Calculated properties

Calculations on the Cd<sub>Nb</sub> defect (4-fold site) in Nb<sub>3</sub>Si<sub>2</sub> in #127 (site fraction 1/18) with r2SCAN yield a lattice parameter a of 6.743 Å, a length of lattice vector c of 3.499 Å, an average of the 4 shortest interatomic distances from the doping site of 2.681 Å and a change in average atomic volume of 0.168 %.
Calculations on CoEu<sub>2</sub>O<sub>14</sub>S<sub>2</sub>Te<sub>2</sub> in #2 with PBEsol yield a lattice parameter a of 5.327 Å, a lattice parameter b of 7.797 Å and a length of lattice vector c of 8.021 Å.
With r2SCAN, we obtain for the Sc<sub>Zr</sub> defect in Pt<sub>3</sub>RuSi<sub>4</sub>Zr<sub>2</sub> in #115 (site fraction 1/8) a lattice parameter a of 3.928 Å, a length of lattice vector c of 10.37 Å, an average of the 12 shortest interatomic distances from the doping site of 3.042 Å and a change in average atomic volume of 0.071 %.
Calculations on AsGa<sub>4</sub>InP<sub>4</sub> in #160 with HSE06 yield a lattice parameter a of 3.955 Å and a length of lattice vector c of 48.58 Å.
Calculations on the C<sub>N</sub> defect (site 6 of 7) in Cr<sub>3</sub>Hf<sub>2</sub>N<sub>7</sub>Ti<sub>2</sub> in #160 (doped with 14.3% carbon) with r2SCAN (remark: doubtful) yield a lattice parameter a of 3.090 Å, a length of lattice vector c of 50.62 Å, an average of the 6 shortest interatomic distances from the doping site of 2.098 Å and a change in average atomic volume of 1.102 %.
Calculations on Hf substituting for Zr (next to 2 N and 2 Ru) in Zr4RuN2 in Cmcm (1 in 16) with r2SCAN yield a lattice parameter a of 3.293 Å, a lattice parameter b of 11.17 Å, a length of lattice vector c of 11.80 Å, an average of the 4 shortest interatomic distances from the doping site of 2.472 Å and a change in average atomic volume of -0.222 %.
With r2SCAN, we obtain for Sc substituting for Hf (10-fold site) in Hf3In4 in P4/mbm (1 in 12) a lattice parameter a of 10.24 Å, a length of lattice vector c of 3.109 Å, an average of the 10 shortest interatomic distances from the doping site of 3.116 Å and a change in average atomic volume of 0.191 %.
With r2SCAN, we obtain for AsAuO<sub>4</sub> in #82 a lattice parameter a of 6.035 Å and a length of lattice vector c of 4.471 Å.
With r2SCAN, we obtain for HfTiNi2Ge4 in P4mm a lattice parameter a of 3.744 Å and a length of lattice vector c of 8.637 Å.
With HSE06, we obtain for the Sn<sub>Ge</sub> defect (site 1 of 2) in GeSbScTe<sub>4</sub> in #8 (doped with 25% tin) a lattice parameter a of 13.75 Å, a lattice parameter b of 6.009 Å and an average of the 6 shortest interatomic distances from the doping site of 3.133 Å.
With HSE06, we obtain for Pb substituting for Si in β-Si3N4 in P63/m (8.33% Pb) a lattice parameter a of 7.708 Å, a length of lattice vector c of 2.958 Å, an average of the 4 shortest interatomic distances from the doping site of 2.033 Å and a change in average atomic volume of 5.235 %.
Calculations on Al<sub>2</sub>BGa<sub>4</sub>P<sub>7</sub> in #160 with r2SCAN yield a lattice parameter a of 3.780 Å and a length of lattice vector c of 65.00 Å.